r2SCAN run on WLiFrO₄ [I-4], neutral Li on the W site (Li_W), pure-element reservoirs, 28-atom supercell (remark: doubtful: the cell's symmetry or starting geometry may have kept it from a lower structure) finished: E_f = 13.82 eV
r2SCAN run on PbCdZn2Se4 [I-4], (100) surface, 9.2 Å film finished: surface energy σ = 0.31 J/m²